crystal & space group & case & method & remark & result \\
\hline
MoNbS$_{4}$ & R3m, #160 & +4.5% shear strain between [11-20] and [1-100] & r2SCAN+D3(BJ) & - & DOS within ~0.2 eV of E$_{F}$ 0.432 states/eV per atom; strain energy per atom 8.330 meV/atom; tangential stress 3.216 GPa \\
LaGdNi4Ga2 & P-6m2 & - & DFT-r2SCAN & - & DOS within ~0.2 eV of E$_{F}$ 0.619 states/eV per atom; spin polarisation of the electronic states near the Fermi level 3.08 %; VRH shear modulus G 36.16 GPa; polycrystalline Young's modulus (Hill) 96.15 GPa; elastic tensor component C$_{11}$ 184.2 GPa; elastic tensor component C$_{12}$ 81.87 GPa \\
antiperovskite InNSc$_{3}$ & Pm-3m, #221 & at 4.5 GPa & DFT-r2SCAN & - & DOS within ~0.2 eV of E$_{F}$ 0.457 states/eV per atom \\
NiPdSn$_{8}$ & C222, #21 & - & DFT-HSE06 & doubtful & DOS within ~0.2 eV of E$_{F}$ 0.276 states/eV per atom \\
BaHg$_{4}$La$_{2}$ & Immm, #71 & - & DFT-PBEsol & - & DOS within ~0.2 eV of E$_{F}$ 0.826 states/eV per atom \\
Br$_{6}$Ta$_{2}$Zn & C2/m, #12 & - & SOGGA & - & DOS within ~0.2 eV of E$_{F}$ 0.269 states/eV per atom \\
Y3Au & Cmcm & - & DFT-PBEsol & - & DOS within ~0.2 eV of E$_{F}$ 1.335 states/eV per atom \\
CaHf2Pt3 & P4/mmm & - & vdW-DF2 & - & DOS within ~0.2 eV of E$_{F}$ 0.629 states/eV per atom \\
FeLa$_{2}$MgO$_{6}$ & C2/m, #12 & - & WC & - & DOS within ~0.2 eV of E$_{F}$ 0.531 states/eV per atom; spin polarisation of the electronic states near the Fermi level -100 %; maximum site-projected spin moment 1.633 μB \\
Co$_{2}$Sn$_{4}$Zn & R-3m, #166 & - & DFT-r2SCAN & - & DOS within ~0.2 eV of E$_{F}$ 0.463 states/eV per atom \\
PdS$_{6}$Ta$_{2}$ & C2/m, #12 & - & rVV10 & - & DOS within ~0.2 eV of E$_{F}$ 0.128 states/eV per atom \\
AgPd$_{2}$Sr$_{2}$ & C2/c, #15 & - & SG4 & - & DOS within ~0.2 eV of E$_{F}$ 0.331 states/eV per atom; relative total energy (Immm phase taken as zero) 11.40 meV/atom \\
MnCoB2 & Pmc21 & at 6 GPa & DFT-r2SCAN & - & DOS within ~0.2 eV of E$_{F}$ 0.387 states/eV per atom; spin polarisation of the electronic states near the Fermi level -52.48 %; maximum site-projected spin moment 2.178 μB; μ$_{orb}$ of the most magnetic element 0.013 μB \\
Ta4Mo & R-3m & - & DFT-HSE06 & - & DOS within ~0.2 eV of E$_{F}$ 0.787 states/eV per atom; VRH shear modulus G 77.25 GPa; polycrystalline Young's modulus (Hill) 207.3 GPa; elastic tensor component C$_{11}$ 304.5 GPa; elastic tensor component C$_{12}$ 180.8 GPa; elastic tensor component C$_{13}$ 159.6 GPa \\
Ba$_{2}$O$_{6}$RuZn & I4/mmm, #139 & on the lattice of Sr2RuZnO6 & DFT-r2SCAN & - & DOS within ~0.2 eV of E$_{F}$ 0.479 states/eV per atom; spin polarisation of the electronic states near the Fermi level 100 %; VRH shear modulus G 83.91 GPa; polycrystalline Young's modulus (Hill) 220.3 GPa; maximum site-projected spin moment 1.149 μB; polycrystalline Poisson's ratio ν (Hill average) 0.313 \\
O$_{6}$Pt$_{3}$Tc & Cmmm, #65 & -1.5% biaxial strain in the (010) plane & AM05 & doubtful: the result may owe much to the strain of another method's geometry & DOS within ~0.2 eV of E$_{F}$ 0.450 states/eV per atom \\
Ga$_{2}$LuNi & Cmcm, #63 & - & HLE17 & doubtful: the average over energy may be far from the value at the Fermi level itself, and can even change the other way & DOS within ~0.2 eV of E$_{F}$ 0.360 states/eV per atom \\
Cs$_{2}$CuF$_{6}$Tl & Fm-3m, #225 & on the lattice of Rb2CuTlF6 & DFT-PBEsol & - & DOS within ~0.2 eV of E$_{F}$ 0.268 states/eV per atom; spin polarisation of the electronic states near the Fermi level -70.02 %; maximum site-projected spin moment 0.266 μB \\
Nb2Rh2In & I4/mmm & - & DFT (LDA) & - & DOS within ~0.2 eV of E$_{F}$ 0.937 states/eV per atom \\
Ga$_{2}$Ni$_{6}$Zn & C2/m, #12 & - & r2SCAN+rVV10 & - & DOS within ~0.2 eV of E$_{F}$ 0.865 states/eV per atom \\
Zr2PtPdGa2 & P-6m2 & - & DFT-HSE06 & - & DOS within ~0.2 eV of E$_{F}$ 0.463 states/eV per atom \\
GaBi & Pm-3m & - & SCAN & - & DOS within ~0.2 eV of E$_{F}$ 0.515 states/eV per atom; mean carrier speed at the Fermi energy 12.64 10⁵ m/s \\
AlY$_{4}$Zn$_{2}$ & R-3m, #166 & - & DFT-HSE06 & - & DOS within ~0.2 eV of E$_{F}$ 0.786 states/eV per atom; VRH shear modulus G 25.68 GPa; polycrystalline Young's modulus (Hill) 65.49 GPa; elastic tensor component C$_{11}$ 86.65 GPa; elastic tensor component C$_{12}$ 44.43 GPa; elastic tensor component C$_{13}$ 21.09 GPa \\
ordered ScTe$_{0.75}$Se$_{0.25}$ & Cmmm, #65 & +2.4% uniaxial strain along [100] & DFT-r2SCAN & - & DOS within ~0.2 eV of E$_{F}$ 0.618 states/eV per atom; strain energy per atom 2.781 meV/atom; σ (uniaxial, tension positive) 1.582 GPa \\